First-principles data

When Pm-3m ScPt(111) on P-3m1 La2O3(0001) is calculated with r2SCAN+rVV10, the shortest distance across is 1.98 Å and the interface dipole is 1.53 eV.
When TmAu(110) deposited on SiS2(110), coincidence cell 2 is calculated with r2SCAN+rVV10, the shortest distance across is 2.65 Å and the interface dipole is 0.149 eV.
We ran r2SCAN+rVV10 on TaSb2(10-1) deposited on ScBO3(10-14) and found that its shortest distance across is 2.97 Å and its interface dipole is -0.436 eV.
When HfN(100) deposited on Bi12SiO20(100) is calculated with r2SCAN+rVV10, the shortest distance across is 1.96 Å.
When Fm-3m Pt(111) on I41md TaAs(001) is calculated with r2SCAN+rVV10, the shortest distance across is 2.57 Å and the contact potential is 1.43 eV.
When PrCd(110) deposited on Cu2GeSe3(010) is calculated with r2SCAN+rVV10, the shortest distance across is 2.77 Å and the interface dipole is -1.34 eV.
We ran r2SCAN+rVV10 on ScNi2(110) deposited on CdTe(110) and found that its shortest distance across is 2.50 Å and its interface dipole is 0.0553 eV.
We ran r2SCAN+rVV10 on Au(100) deposited on Ca4Sb2O(001) and found that its shortest distance across is 2.72 Å and its interface dipole is 2.06 eV.
When CoAl(111) deposited on Ag2BaGeS4(100) is calculated with r2SCAN+rVV10, the shortest distance across is 2.15 Å and the interface dipole is -0.614 eV.
When Nb2B3(010) deposited on PbSe(110) is calculated with r2SCAN+rVV10, the shortest distance across is 2.65 Å and the interface dipole is 0.138 eV.
We ran r2SCAN+rVV10 on I4/mcm Ta5Si3(101) on P3221 SiO2(10-10) and found that its shortest distance across is 1.89 Å.
We ran r2SCAN+rVV10 on NbPd3(001) deposited on InAs(100) and found that its shortest distance across is 2.55 Å and its interface dipole is 0.125 eV.
We ran r2SCAN+rVV10 on Ag(111) deposited on trigonal GeO2(10-11) and found that its shortest distance across is 2.24 Å.
We ran r2SCAN+rVV10 on K(110) deposited on hexagonal MoS2(0001) and found that its shortest distance across is 3.05 Å and its interface dipole is -2.29 eV.
When Ca(110) deposited on InGaP2(112) [zincblende (110)] is calculated with r2SCAN+rVV10, the shortest distance across is 2.77 Å and the interface dipole is -1.50 eV.
When ZrH2(101) deposited on As2Se3(010), coincidence cell 2 is calculated with r2SCAN+rVV10, the shortest distance across is 2.45 Å and the interface dipole is -0.658 eV.
When Pm-3n Nb3Ge(111) on P-3m1 HfSe2(0001) is calculated with r2SCAN+rVV10, the shortest distance across is 2.63 Å and the interface dipole is -1.35 eV.
When K2Te(111) deposited on Si(111), coincidence cell 2 is calculated with r2SCAN+rVV10, the shortest distance across is 2.76 Å.
We ran r2SCAN+rVV10 on Cu(100) deposited on CdP2(100) and found that its shortest distance across is 2.24 Å and its interface dipole is 0.637 eV.
We ran r2SCAN+rVV10 on CuAl2(101) deposited on hexagonal CdS(11-20), coincidence cell 3 and found that its shortest distance across is 2.29 Å and its interface dipole is -0.0556 eV.
When MgGeP2(001) deposited on Ge(100) is calculated with r2SCAN+rVV10, the shortest distance across is 2.37 Å.
When TaB2(0001) deposited on Cu2WS4(001) is calculated with r2SCAN+rVV10, the shortest distance across is 2.44 Å and the interface dipole is 0.108 eV.
We ran r2SCAN+rVV10 on Zr3AlN(001) deposited on CdZnTe2(100) [zincblende (110)] and found that its shortest distance across is 2.87 Å and its interface dipole is -0.498 eV.
When Pd(110) deposited on SrCN2(01-12) is calculated with r2SCAN+rVV10, the shortest distance across is 2.15 Å and the interface dipole is 1.79 eV.